First-principles data

tetragonal ordered AgIn<sub>0.5</sub>Ga<sub>0.5</sub>S<sub>2</sub> in I-4
functional: AMSET without the carriers' screening of phonons (r2SCAN's bands fitted to HSE06's, with spin-orbit coupling)
mobility of electrons at 600 K by AMSET: 103 cm²/(V s)
peak power factor with electrons at 600 K by AMSET: 4.3 μW/(cm K²)
Seebeck coefficient with 10¹⁹ electrons per cm³ at 600 K by AMSET: -183 μV/K
peak figure of merit with electrons at 600 K for an assumed lattice: 0.22
mobility of electrons at 600 K by AMSET along the second-best axis: 97 cm²/(V s)
rate at which polar phonons scatter electrons in the pure crystal at 600 K: 77.7 per ps

hexagonal GaSc<sub>4</sub>S<sub>3</sub> in P6<sub>3</sub>/mmc, spin-orbit: if heavy
functional: r2SCAN
logarithmic mean energy of the phonons that couple: 10.6 meV
London penetration depth without defects in r2SCAN, with any correction for spin-orbit coupling: 86 nm
coherence length without defects in r2SCAN, with any correction for spin-orbit coupling: 87 nm
spread of the superconducting gap over the Fermi surface in r2SCAN, with any correction for spin-orbit coupling: 89 %
product of λ and the phonons' mean square energy in r2SCAN, with any correction for spin-orbit coupling: 236 meV²